DFT results

Sr2Ca3LaCu2Zn4Si6 in C2/m
functional: r2SCAN
formation enthalpy: -0.53 eV/atom

Sb4Te in P3m1
functional: r²SCAN+rVV10
formation enthalpy: -0.01 eV/atom

mu-phase Ta7Ni6
functional: r2SCAN
formation enthalpy: -0.27 eV/atom

SrTa18Mo16As4 in P4/mmm, no spin
functional: r²SCAN+rVV10
formation enthalpy: -0.30 eV/atom

La2TeS2 in Pnma
functional: HSE06+D3
formation enthalpy: -2.32 eV/atom

Ba2La7As3S6 in I4/mmm
functional: r2SCAN
formation enthalpy: -2.23 eV/atom

zirconium diselenide in P-3c1
functional: optB86b-vdW
formation enthalpy: -1.35 eV/atom

Ba7Ge2S6 in Imm2
functional: r2SCAN
formation enthalpy: -1.99 eV/atom

ordered Mg0.2Cd0.8O in R-3m
functional: r²SCAN+rVV10
formation enthalpy: -1.62 eV/atom

RbK2Sc9Te12 in P-31m
functional: r²SCAN+rVV10
formation enthalpy: -1.42 eV/atom

La3AlC3 in Pmma
functional: r²SCAN+rVV10
formation enthalpy: -0.37 eV/atom

HoIrGe in Pnma
functional: r2SCAN
formation enthalpy: -1.04 eV/atom